We ran rVV10 on Zr2SSeTe2 (P3m1) (-3% biaxial strain in the (0001) plane, other dimensions held) and found that its density of states N(E) averaged over approximately EF ± 0.2 eV is 0.283 states/eV per atom, its total energy per atom referenced to zero strain is 17.36 meV/atom and its mean in-plane stress (negative in compression) is -3.429 GPa. When Na3LiCu4S4 (C2/m) is calculated with HSE12s, the conduction-band effective mass is 0.22 m₀. When ScTl2InCl6 (R3) (+3% uniaxial strain along [1-100], other dimensions held) is calculated with PBEsol (remark: without LO-TO splitting), the highest optical phonon frequency at Γ is 263 cm^-1. We ran GAM on SrPdAs (P6_3/mmc) and found that its density of states N(E) averaged over approximately EF ± 0.2 eV is 0.800 states/eV per atom. We ran HISS on TiSi2Se6 (P-31m) and found that its mean atomic volume is 20.1 A^3/atom. When Ir2CuSn (Fm-3m) is calculated with PBEsol, the bulk modulus is 237 GPa. When RbAuSe (Cmcm) (constrained to the CsAuSe lattice) is calculated with vdW-DF-C09, the direction-averaged hole mass mh (harmonic mean) is 0.883 m₀. We ran PBEsol on PdPtAuCu2 (Cm) (at 10 GPa) (remark: without LO-TO splitting) and found that its highest optical phonon frequency at Γ is 237 cm^-1. When TiRh7 (Fm-3m) (+3% biaxial strain in the (001) plane) is calculated with r²SCAN+SOC, the mean atomic volume is 14.2 A^3/atom. When sodium zinc arsenate (I-4) is calculated with PBEsol (remark: without LO-TO splitting), the highest optical phonon frequency at Γ is 806 cm^-1. When Zr8Pt2AgAu (I4/mmm) is calculated with EAM (force field), the mean atomic volume is 21.4 A^3/atom. When PtGe (P3m1) is calculated with LAK, the density of states N(E) averaged over approximately EF ± 0.2 eV is 0.500 states/eV per atom. When HfTaNi4Si4 (Cmmm) is calculated with r²SCAN (remark: without LO-TO splitting), the highest optical phonon frequency at Γ is 545 cm^-1. When Ca2La4Sn2CN (I4/mmm) is calculated with SevenNet-l3i5 (machine-learned potential) (remark: without LO-TO splitting), the highest optical phonon frequency at Γ is 332 cm^-1. When Ga4PAs2Sb (R3m) is calculated with r²SCAN (remark: doubtful: the gap is so narrow that the bands may be crossed or inverted), the theoretical Eg is 0.06 eV. When ScZrW4 (F-43m) is calculated with PBEsol (remark: without LO-TO splitting), the highest optical phonon frequency at Γ is 261 cm^-1. When Ca2Mg2SiGe (Pmc2_1) is calculated with r²SCAN, the mean atomic volume is 22.9 A^3/atom. When W4RhAl5 (P4/m) is calculated with SG4, the density of states N(E) averaged over approximately EF ± 0.2 eV is 0.590 states/eV per atom. When Ca3ZnO4 (Cmmm) is calculated with PBEsol (remark: doubtful), the direction-averaged hole mass mh (harmonic mean) is 0.990 m₀. We ran LDA on Pd5ZnP (P4/mmm) and found that its mean atomic volume is 14.1 A^3/atom. When Ti2AgAl3 (Cmmm) is calculated with vdW-DF3-opt1, the mean atomic volume is 15.9 A^3/atom. When YBi3O4Se2 (Amm2) is calculated with mBEEF (remark: doubtful), the conduction-band effective mass is 0.34 m₀. When KCaBiI6 (P312) ((0001) biaxial strain, ε∥ = +1.6%, ε⊥ = 0) is calculated with PBEsol (remark: without LO-TO splitting), the highest optical phonon frequency at Γ is 174 cm^-1. We ran LDA on SnGeAs2 (I-42d) and found that its formation energy from the elements is 0.15 eV per atom. We ran r²SCAN on AgAlC4P2N2 (Cmm2) and found that its frequency of the lowest Γ-point optical mode (negative values denote imaginary frequencies) is -25.81 cm^-1, its ⟨ε∞⟩ is 2.638 and its n∞ (orientational average) is 1.624. When SrHfAu2 (P4/mmm) (constrained to the SrHfPd2 lattice) is calculated with HISS, the density of states N(E) averaged over approximately EF ± 0.2 eV is 0.502 states/eV per atom. When Gd2Ni2GeSi (P-6m2) is calculated with PBEsol, the magnetization M is 2.38 μB per atom. We ran PBEsol on RhIn6 (P4/mmm) and found that its bulk modulus is 60 GPa. When HfNb2Ru3N6 (P312) is calculated with PBEsol, the C33 is 673.1 GPa, the C44 is 164.3 GPa, the VRH Poisson's ratio is 0.295, the vL (polycrystal) is 7.179 km s⁻¹, the speed of sound (shear waves, polycrystal) is 3.872 km s⁻¹ and the Debye temperature ΘD from the average sound velocity is 593.3 K. When LaPt3Al2 (P6/mmm) (applied [0001]–[11-20] shear of +4.5%) is calculated with r²SCAN (remark: without LO-TO splitting), the highest optical phonon frequency at Γ is 378 cm^-1. We ran r²SCAN on In4AlGaP2As4 (Cm) and found that its direction-averaged hole mass mh (harmonic mean) is 0.132 m₀, its maximum zone-centre phonon frequency ω_max of the modelled cell is 356.0 cm^-1 and its formation energy referenced to the P3m1 phases of In2AlPAs2 and In2GaPAs2 is 0.742 meV/atom. We ran r²SCAN on Ga2Ge2O7 (C2/m) and found that its frequency of the lowest Γ-point optical mode (negative values denote imaginary frequencies) is -69.22 cm^-1, its ⟨ε∞⟩ is 3.570 and its n∞ (orientational average) is 1.889.